Within hybrid DFT (HSE06), InSI (indium thioiodide) (space group I4₁/a) is found to have an energy of formation of -0.7 eV/atom.
Ni₃Be₂Si (space group P-3m1) was studied in r²SCAN+rVV10, where its net moment equals 0.0 μB/atom.